Y replacing Sc (Y_Sc) in cubic LiSc2Pt (Fm-3m, #225) (substituted fraction x = 1/16) was studied in DFT (PBEsol), where its density of states N(E) averaged over approximately E_F ± 0.4 eV equals 0.662 states/eV per atom.
Within SevenNet-l3i5 (machine-learned potential), the (11-20) face of rhombohedral InAlO3 (R3c, #161) (7.7 Å thick film) is found to have a surface energy of 1.17 J/m².
Within HSE06@PBE, the (11-20) face of rhombohedral ordered KCl0.5Br0.5 (R-3m, #166) (9.0 Å thick film) is found to have a theoretical direct gap E_g,dir of 5.225 eV.
Within DFT (r2SCAN), a neutral W antisite on the Te site (W_Te) (next to 3 Mo) in trigonal ordered W0.5Mo0.5SeTe (P3m1, #156) (24 atoms per supercell, pure elements as reference) (remark: doubtful: it includes the strain energy of another functional's geometry) is found to have a formation energy of 5.02 eV.
Within DFT (PBEsol), the (100) face of tetragonal Al2BP3 (I-4m2, #119) (3.6 Å thick film) is found to have a surface energy of 0.78 J/m².
Sn8Ge4PbSi3 (P3m1) was studied in DFT (r2SCAN), where its density of states N(E) averaged over approximately E_F ± 0.4 eV equals 0.182 states/eV per atom and its alloy formation enthalpy from the P3m1 parent compounds Sn2GeSi and Sn2GePb equals -3.206 meV atom⁻¹.
The (010) face of orthorhombic ordered ZnS0.5Se0.5 (Pmc2_1, #26) (20.2 Å thick film) was studied in PBE+D3(BJ), where its theoretical E_gap equals 1.72 eV.
Within DFT (PBEsol), the (11-20) face of hexagonal CoCu (P-6m2, #187) (3.7 Å thick film) is found to have a mean nearest-neighbor separation of 2.313 Å, a vertical distance between the film's topmost and bottommost nuclei of 2.422 Å and a shortest interatomic distance of 2.129 Å.
Within PET-MAD-S 1.6 (machine-learned potential), the (10-10) surface of Ti2CN (R-3m) (5.2 Å film) is found to have a surface energy of 3.86 J/m².
orthorhombic Pd2PtAu2Ag (Amm2, #38) was studied in PET-OMat-S (machine-learned potential), where its ΔE_f equals -0.05 eV per atom.
The neutral Cd vacancy (V_Cd) in tetragonal Mg2CdO3 (I4/mmm, #139) (supercell size: 30 atoms) was studied in AM05 (remark: doubtful: the moment doesn't fit the electron count, so bands are partly filled on this k-mesh), where its theoretical widest band gap in the vicinity of the Fermi level equals 2.008 eV and its theoretical HOMO-LUMO gap equals 0.000 eV.
Within DFT (r2SCAN), monoclinic Sc4YN5 (C2/m, #12) is found to have a cell volume per atom of 12.1 Å^3/atom.
Within DFT-LDA, the neutral N vacancy (V_N) (next to 5 Hf and 1 Ti) in orthorhombic ordered Hf0.75Ti0.25N (Pmm2, #25) (32 atoms per supercell, pure elements as reference) (remark: doubtful: it includes the strain energy of another functional's geometry) is found to have a formation energy of 4.67 eV.
A neutral O interstitial defect (O_i) in 4H-carborundum ((0001) biaxial strain ε = -0.75%, 32-atom cell, C-rich limit) was studied in DFT (r2SCAN) (remark: doubtful: it includes the strain energy of another functional's geometry), where its formation energy equals 1.04 eV.
Within DFT (PBE), the (110) face of zinc-blende indium monoarsenide (10.9 Å thick film) is found to have a mean nearest-neighbor separation of 2.665 Å, a vertical distance between the film's topmost and bottommost nuclei of 9.252 Å and a shortest interatomic distance of 2.646 Å.
The (10-10) face of hexagonal Be2Cr (P6_3/mmc, #194) (3.6 Å thick film) was studied in DFT-LDA (remark: doubtful: it includes the strain energy of another functional's geometry), where its surface energy equals 3.43 J/m².